ZrSnO4 (Pmmm) by AM05 (remark: doubtful: it includes the strain energy of another functional's geometry) → energy relative to the I41md order -36.06 meV/atom
tetragonal MoGeO4 (#113) by CHGNet 0.3.0 (machine-learned potential) → energy relative to the I41md order -1.749 meV/atom
orthorhombic Zr4NO (#47) by MACE-MPA-0 (machine-learned potential) → energy relative to the I41md order 0.491 meV/atom
orthorhombic Hf4CO (#25) by HSE06 (remark: doubtful: it includes the strain energy of another functional's geometry) → energy relative to the I41md order 10.14 meV/atom
orthorhombic VGeO4 (#47) by SOGGA11 (remark: doubtful: it includes the strain energy of another functional's geometry) → energy relative to the I41md order -23.65 meV/atom